DFT results

At the EAM (force field) level, intermetallic NiCu4 (space group C2/m, #12) (remark: without LO-TO splitting) shows a highest-frequency Γ mode without LO–TO splitting of 252 1/cm. At the SevenNet-0 (machine-learned potential) level, ordered Ge0.5SiSn0.5C (space group P3m1, #156) (remark: without LO-TO splitting) shows a highest-frequency Γ mode without LO–TO splitting of 733 1/cm.